Simulation summary

chalcopyrite CuGaS2 (space group I-42d) by M06-HF -> threshold energy for strong absorption (10 per micrometer) 8.334 eV, spectral reflectance at 589 nm 11.08 %, refractive index at 589 nm 1.998, optical constant k at λ = 589 nm 0.000, refractive index at 193 nm 2.228, optical constant k at λ = 193 nm 0.000 [experiment: refractive index = 2.67 (chalcopyrite)]
Si4PN3 (space group C2/m) by HSE06 -> threshold energy for strong absorption (10 per micrometer) 2.588 eV, spectral reflectance at 589 nm 22.36 %, refractive index at 589 nm 2.782, optical constant k at λ = 589 nm 0.174, refractive index at 193 nm 2.438, optical constant k at λ = 193 nm 1.102